Calculated properties

According to r2SCAN+U, Cs2CoFeO6 (space group P2_1/m, monoclinic) has a ΔEf of -1.1 eV atom⁻¹.
At the DFT-r2SCAN level, BaLaAlO4 (space group I4mm, tetragonal) shows a mean atomic volume of 14 A^3/atom.
According to r2SCAN+U, Li2FeSiO4 (space group P4/nmm) has a maximum local magnetic moment of 3.43 μB, a Js of 0.00 T and an E(lowest non-FM order) − E(FM) of -13.1 meV per magnetic atom.
According to DFT-r2SCAN, L10 PtCd has a G of 54 GPa and a modulus of elasticity of 145 GPa.
At the DFT-r2SCAN level, BaMnNH (space group P4/nmm) shows a mean atomic volume of 16 A^3/atom.
At the DFT-r2SCAN level, LaFeNiGe2 (space group I-4m2, tetragonal) shows a ΔEf of -0.6 eV atom⁻¹.
According to DFT-HSE06, SrCuF4 (space group I4/mcm, tetragonal) has a maximum local magnetic moment of 0.81 μB, a Js of 0.00 T and an E(lowest non-FM order) − E(FM) of 0.0 meV per magnetic atom.
At the DFT-r2SCAN level, Ag3Sb4O13 (space group R3m, rhombohedral) shows a mean atomic volume of 14 A^3/atom.